Calculations on NaCuAs [P63/mmc, #194] with WC yield a density of electronic states g(E) within roughly 0.2 eV on either side of the Fermi level of 0.643 states/eV per atom. With DFT (PBEsol), we obtain for Sb2AlAs3 [I-4m2, #119] a density of electronic states g(E) within roughly 0.2 eV on either side of the Fermi level of 0.307 states/eV per atom. Calculations on LaCoO2S [Pmm2, #25] with rev-vdW-DF2 yield a density of electronic states g(E) within roughly 0.2 eV on either side of the Fermi level of 0.609 states/eV per atom, a degree of spin polarisation around E_F of -9.91 % and a max. atomic spin moment m_s of 0.164 μ_B. Calculations on ordered Ta0.5Nb0.5Ru3 [P4/mmm, #123] (+1.6% biaxial strain in the (001) plane, other dimensions held) with DFT-LDA yield a density of electronic states g(E) within roughly 0.2 eV on either side of the Fermi level of 1.159 states/eV per atom and a direction-averaged in-plane stress σ_ip (positive for tension) of 10.13 GPa. Calculations on HfVO4 [Cmmm] (+2.25% uniaxial strain along [001], other dimensions held) with DFT (PBE) yield a density of electronic states g(E) within roughly 0.2 eV on either side of the Fermi level of 0.428 states/eV per atom, a degree of spin polarisation around E_F of 100 %, a max. atomic spin moment m_s of 1.035 μ_B, a strain energy E_s of 7.035 meV atom⁻¹ and a σ (uniaxial, tension positive) of 8.707 GPa. With DFT (r2SCAN), we obtain for TiCrAlC [P63mc, #186] a density of electronic states g(E) within roughly 0.2 eV on either side of the Fermi level of 0.569 states/eV per atom. With DFT (r2SCAN), we obtain for Hf2VPtSi4 [Pm, #6] (-1% uniaxial strain along [100]) a density of electronic states g(E) within roughly 0.2 eV on either side of the Fermi level of 0.564 states/eV per atom, a strain energy E_s of 0.934 meV atom⁻¹ and a σ (uniaxial, tension positive) of -1.065 GPa. Calculations on LaVTaO6 [P312] with DFT (PBE) yield a density of electronic states g(E) within roughly 0.2 eV on either side of the Fermi level of 0.731 states/eV per atom, a degree of spin polarisation around E_F of 100 % and a max. atomic spin moment m_s of 0.978 μ_B. Calculations on AlMo3 [R-3m, #166] with DFT (PBEsol) yield a density of electronic states g(E) within roughly 0.2 eV on either side of the Fermi level of 0.833 states/eV per atom and an average v_F of 4.230 10⁵ m/s. Calculations on Ti2TaNbRu4 [P4/mmm] (+2% uniaxial strain along [110], other dimensions held) with DFT (PBE) (remark: doubtful) yield a density of electronic states g(E) within roughly 0.2 eV on either side of the Fermi level of 0.901 states/eV per atom. Calculations on InGa2As2Sb [P3m1, #156] (+4.5% biaxial strain in the (0001) plane) with DFT (PBE) (remark: doubtful) yield a density of electronic states g(E) within roughly 0.2 eV on either side of the Fermi level of 0.039 states/eV per atom. With DFT (PBEsol), we obtain for CoFe [Pm-3m] (+3% uniaxial strain along [111], other dimensions held) a density of electronic states g(E) within roughly 0.2 eV on either side of the Fermi level of 0.743 states/eV per atom, a degree of spin polarisation around E_F of -62.44 %, a max. atomic spin moment m_s of 2.731 μ_B, a strain energy E_s of 10.88 meV atom⁻¹ and a σ (uniaxial, tension positive) of 10.66 GPa. Experimentally, unstrained Fe0.5Co0.5 (B2, Pm-3m) has an ordered moment of 3 μB (for Fe, ordered alloy, approximate value, polarised neutron diffraction).